DFT results

formula	symmetry	system	functional	remark	result
B-O₅Ta₂	C2/c	La substitutional on Ta	r2SCAN with HSE06 band edges	the carriers may be the host's own; a charge may not be stable	highest stable charge q 4 e
an isolated pair of neutral Cr and Rb atoms	-	lowest electronic state found, head-on collision, by centre-of-mass energy	scalar-relativistic r2SCAN	not checked against measurements	distance of closest approach at 1 eV 2.266 angstrom; distance of closest approach at 3 eV 1.968 angstrom; distance of closest approach at 10 eV 1.635 angstrom; distance of closest approach at 30 eV 1.346 angstrom; distance of closest approach at 100 eV 1.048 angstrom; distance of closest approach at 300 eV 0.808 angstrom
a Si vacancy near the interface of Si4O5N2 on Si(001)	-	3.3 Å into the Si from interface 2, at a site bonded to 4 Si, Fermi level at the VBM of Si, against Si	HSE06 hybrid DFT	one site in one model; includes a wider rearrangement of the stack; probably a metastable form; not converged with the cell's size; not checked against measurements	formation energy, charge state 0 3.27 eV
Cl at the Σ13 (431)[-111] symmetric tilt grain boundary in fcc Cu	-	substituting on the most compressed Cu site, one solute atom per 0.98 nm²	r2SCAN meta-GGA	this method missed its lab check	E_seg vs. substitutional solute in bulk Cu (E_seg < 0: segregation favored) -0.18 eV
amorphous indium zinc oxide with an atomic In:Zn ratio of 1:3	-	Zn atom (bonded to 4 O; 2.29 Å from the defect) at interstitial H (charge +1; as a hydroxyl; nearest metals Zn at 2.3 Å, Zn at 2.4 Å, Zn at 2.5 Å, Zn at 2.6 Å and Zn at 2.7 Å)	r2SCAN meta-GGA	such values missed their lab check; a learned potential made the glass	⁶⁷Zn quadrupole coupling C_Q (eQV_zz/h) -23.5 MHz; asymmetry parameter η of the electric field gradient tensor 0.49
Si–O bond-breaking step in the wet etching of SiO₂ (modeled by the Si(OH)F₂-OSiH₃ cluster) by aqueous HO₂⁻ with retention of the etchant's O–O bond	-	3 additional explicit water molecules, 1 M etchant, associative mechanism	r2SCAN-D4/SMD//B3LYP-D4	this method missed its lab check	Gibbs energy of the third reaction intermediate (adduct) minus the summed Gibbs energies of the individual reactants at 25 °C 13.0 kJ/mol; G_rel of the 4th TS (Si–O bond-breaking step, 25 °C, separated reactants as reference) 14.3 kJ/mol; ΔG_PC relative to isolated reactants (T = 25 °C) -29.3 kJ/mol
the aqueous cleavage of the Ge-H bond of GeH(SiH3)F-H (a cluster model of SiGe) by HF	-	3 further explicit waters, etchant at 1 mol/L, associative path	LC-ωPBE-D3(BJ)/SMD//B3LYP-D4	this method missed its lab check; in ωB97M-V/SMD it lies below a neighboring minimum, so is no barrier from that side	Gibbs free energy of the first transition state (Ge-F bond formation and 2 H transfers) relative to the separated reactants at 25 °C 36.7 kJ/mol
gaseous Si(CF3)	-	name: (trifluoromethyl)silicon	ωB97X-D3(BJ)	-	ZPVE 0.363 eV; lowest harmonic vibrational frequency 138 cm⁻¹; highest harmonic frequency 1203 cm⁻¹
gaseous ZrHCl3	-	name: trichlorohydridozirconium	PBE0-D3(BJ)//ωB97X-D3(BJ)	not checked against measurements	vertical ionization potential 11.22 eV; adiabatic ionization potential with rearrangement of the cation 9.78 eV; EA (vertical) 1.02 eV; EA_adiab 1.46 eV; vertical detachment energy of the anion 1.96 eV
CsCl-type OsSi	-	geometry optimized at the r²SCAN level	LAK	-	ρλ at constant λ 16.6 ×10⁻¹⁶ Ω m²
reaction CCHCHCHCHO* + O* → CCHCHCHCO* + OH* on the Ni(111) surface	-	-	rev-vdW-DF2	-	breaking C-H bond distance at the TS 1.42 angstrom; TS H···O distance (bond formation) 1.26 angstrom; magnitude of the TS imaginary frequency with the slab atoms held fixed 1554 cm⁻¹; net Bader charge of the adsorbate at the transition state -1.70 e; ΔE_ZPE‡ for the forward reaction -0.17 eV
HfO₄Zr	Pc	Sc–H complex (Sc_Hf–Hᵢ), polar orthorhombic phase, Hf and Zr in alternate (001) planes, charge -2, C1 symmetry, local vibrational mode: the 2nd highest of 3	PBEsol at r2SCAN's lattice	-	harmonic vibrational frequency 1288 cm⁻¹
baddeleyite-type HfO₂	-	Si–O complex (Si_Hf–Oᵢ), charge -1, spin 1/2, about C1 symmetry, nucleus: Hf with 7 O at 2.06 to 2.20 Å, 2.14 Å from the atom with the most spin	HSE06 hybrid DFT	this charge is never the stable one; the isotropic part lacks core polarization	isotropic component of the ¹⁷⁷Hf hyperfine tensor -8.77 MHz; axial part (A∥ − A_iso)/2 of the ¹⁷⁷Hf hyperfine tensor 0.72 MHz
(2×1)-reconstructed Si(100) carrying one Cl on every dimer atom	-	etch step (*O)2(*SiCl)SiCl + HCl(g) → (*O)2SiCl2 + *SiHCl (HCl breaking the Si-Si dimer bond; O inserted in two of its back bonds), lateral cell area of 1.18 nm²	transition-state theory on r2SCAN+rVV10	this method missed its lab check on barriers	log10(rate/s⁻¹) per free site, from the gas at 1 Torr and 25 °C -24.1; log10(rate/s⁻¹) per free site, from the gas at 1 Torr and 250 °C -12.6; log10(rate/s⁻¹) per free site, from the gas at 1 Torr and 600 °C -6.3; base-10 logarithm of the forward rate constant in s⁻¹ at 25 °C, with the adsorbed state as the initial state -17.4
4H-SiC with a nitrided SiO₂ dielectric on its polar faces	-	C atom (bonded to 4 Si at 1.87 to 1.93 Å; 1.9 Å from the defect's centre; 1.3 Å into the 4H-SiC from the interface at the Si face (0001) of 4H-SiC) at a Si dangling bond (backed by three C) (charge 0; spin moment 1 μB; 0.7 Å into the 4H-SiC from the interface at the Si face (0001) of 4H-SiC) in a stack	HSE06 ΔSCF	atoms' shifts narrowly missed their lab check; one small model of the interface; the mean of any spin-split line	ΔBE (C 1s, same atom, with defect minus without) 0.04 eV
amorphous gallium zinc oxide (5:1 Ga:Zn) with one O replaced by F	-	at an O position whose bonds measured 1.81 and 1.84 Å to Ga and 2.08 Å to Zn before the defect was introduced	HISS	a learned potential made the glass; not checked against measurements; one site in one model	(+/-) charge transition level below the CBM 0.24 eV
a 5-layer stack of MoS2 in AbA CaC BcB CbC BcB stacking	-	sites lettered from the bottom, anions in capitals	rev-vdW-DF2	not checked against measurements	VBM relative to the vacuum level above -5.496 eV; conduction band minimum relative to the top vacuum level -4.584 eV
β-Si₃N₄(0001) surface with 6.0 NH₂ groups and 6.0 NH groups per nm²	-	etch step (*N)2SnF2 + H2O(g) → (*N)SnF2(OH) + *NH (H2O breaking the Sn-N back bond; once the site has reacted with 1 HF; Sn in place of the reacting Si atom; the site also has a dative bond to *NH2), periodic slab with a lateral area of 1.50 nm²	RPBE//r2SCAN+rVV10	r2SCAN+rVV10 missed its lab check on barriers; a higher saddle may lie on the way	activation energy E_a with respect to the adsorbed reactant state 1.66 eV; relative TS energy (separated reactants = 0) 1.44 eV; reverse activation energy 1.36 eV
WF₆ adsorbed on Cl-terminated Ge(100)-(2×1) with one Cl per dimer atom	-	0.78 intact molecules per nm²	HSE06-D3//r2SCAN+rVV10	not checked against measurements	electronic adsorption energy ΔE_ads, exothermic negative -0.29 eV
[Cu(H₂O)₆]²⁺ + C₂H₂N₃⁻ = [Cu(C₂H₂N₃)(H₂O)₄]⁺ + 2 H₂O (aqueous)	-	ligand, in any protonation state: 1,2,3-triazole	LC-ωPBE-D3(BJ)/SMD//B3LYP-D4 with no outer waters	the same calculation in ωB97M-V/SMD missed its lab check; the method's mean absolute error on like measurements is 8.8 log units	binding constant expressed as log10 K at 25 °C 16.7
reaction H2* → 2 H* on Sc/Si-terminated ScSi(010) (axes c < a < b)	-	-	optB88-vdW//rev-vdW-DF2	not checked against measurements	reaction energy for separately adsorbed reactants and products -0.60 eV
Sn(O₂CH)⁺ + O₂CH⁻ channel in the electron-impact ion-pair dissociation of gas-phase Sn(O₂CH)₂	-	-	ωB97M-V//ωB97X-D3(BJ)	not checked against measurements	0 K thermochemical threshold energy 7.68 eV
beta-Ga2O3	C2/m	Cd on Ga's site, on the 4i site with 6 O neighbours at a mean 2.00 Å	r2SCAN meta-GGA	this charge state isn't settled	closest cadmium–oxygen distance, charge state +1 2.09 angstrom; off-centre displacement of the Cd atom at charge +1 0.03 angstrom; closest cadmium–oxygen distance, charge state -1 2.15 angstrom; off-centre displacement of the Cd atom at charge -1 0.11 angstrom
amorphous SiO₂ network averaging 1/6 OH group per Si atom (model stoichiometry Si₃₆O₇₅H₆)	-	reaction Si-OH + NH3 → Si-NH2 + H2O of one molecule with one Si-OH bond, at a representative 1.61 Å Si–O bond, with the attacked Si coordinated by 4 O, and the leaving O by 1 H and 1 Si at 119° to that bond	r2SCAN on r2SCAN+rVV10 geometries	not checked against measurements; the glass is a bond-switching model	energy of the unreacted molecule adjacent to the bond vs. the isolated molecule and guest-free glass -0.24 eV
the aqueous cleavage of the Si-Si bond of Si(SiH3)F2-SiH3 (a cluster model of silicon) by water	-	3 further explicit waters, in pure water, associative path	PBE0-D3(BJ)/SMD//B3LYP-D4	this method missed its lab check	Gibbs free energy barrier at 25 °C (largest rise from the reactants or any preceding minimum) 77.0 kJ/mol; log10 of the pseudo-first-order Eyring rate constant per bond in s⁻¹ at 25 °C in pure water -0.7
InGaZnO₄ in the amorphous state	-	Ga atom (bonded to 4 O; 3.97 Å from the defect) at interstitial H (charge +1; as a hydroxyl; nearest metals Zn at 2.2 Å, Zn at 2.4 Å, Zn at 2.7 Å, In at 2.7 Å and In at 2.9 Å)	r2SCAN meta-GGA	not checked against measurements; a learned potential made the glass; without the cell's charged background, about 0.2 eV higher per unit of positive charge; with the core hole its sign may differ	ΔE_B(Ga 1s, initial state) with respect to the pristine-film Ga average -0.03 eV; initial-state contribution to the Ga 1s binding energy shift, referenced to the same atom with no defect present 0.04 eV
AlN	P63mc	recoiling N atom, wurtzite structure, bonded to 4 Al, 192-atom cell at 0 K, kicked along [-1 0.57 0.43 0.55], 33° from pointing at a bonded neighbour, on a line that passes 1.0 Å from the Al atom 1.6 Å ahead, one trajectory after a recoil of 20.6 eV	HSE06 on r2SCAN geometries	not checked against measurements	maximum potential energy along the trajectory relative to the perfect crystal 17.43 eV
InEt3 adsorbed on α-cristobalite SiO2(101) with 4.9 single silanols per nm²	-	0.61 intact molecules per nm²	r2SCAN+rVV10	-	deformation energy of the surface 0.15 eV; deformation energy of the adsorbate 0.07 eV; E_int between the deformed adsorbate and surface -1.26 eV; adsorption energy contribution from nonlocal vdW correlation -0.45 eV
monoclinic (P21/c) Hf0.5Zr0.5O2 with Ce on 3.12% of the cation sites	-	stress-free, one quasi-random Zr16Hf15CeO64 cell	r2SCAN meta-GGA	not checked against measurements	ΔE vs. Pca2_1 -48.5 meV per formula unit
the gas-phase reaction InEt2(hmds) → InHEt(hmds) + C2H4	-	hmds: bis(trimethylsilyl)amido	PBE0-D3(BJ)	not checked against measurements	enthalpy of reaction at 298 K 121.0 kJ/mol; ΔrS(298 K, 1 bar) 161 J/(mol K)
aqueous reaction H2O + H6N2O2Si2 (SMILES O[Si]1(O)N[SiH2]N1) → Si(OH)3(NHSiH2NH2)	-	1 M undissociated species in pure water, implicit solvent only	DLPNO-CCSD(T)/CBS//B3LYP-D4 plus ωB97M-V/SMD solvation	checked against only a few measurements	reaction free energy at 25 °C -89.7 kJ/mol
the reaction CH3CH(CH2)CH3* → CH3C(CH2)CH3* + H* on Al/Ni-terminated NiAl(110)	-	-	RPBE//rev-vdW-DF2	-	E_TS − E_IS, with the adsorbed reactant as initial state 0.74 eV